Simulation summary

compound	system	method	remark	average atoms-in-molecules (AIM) charge per cation in cation layer 7 [e]	average atoms-in-molecules (AIM) charge per cation in cation layer 8 [e]	average atoms-in-molecules (AIM) charge per cation in cation layer 9 [e]	average atoms-in-molecules (AIM) charge per cation in cation layer 10 [e]	average atoms-in-molecules (AIM) charge per cation in cation layer 11 [e]	average atoms-in-molecules (AIM) charge per cation in cation layer 12 [e]
Pt(001)/P4mm-BaTiO3(001)/Pt(001) junction in short circuit	17 cation planes thick, ending in BaO, at -3% biaxial strain, fcc Pt strained to fit the film, single domain, planes counted from the interface that the polarization points away from	r2SCAN+rVV10	not checked against measurements; an interface reacted	1.56	2.26	1.56	2.26	1.56	2.26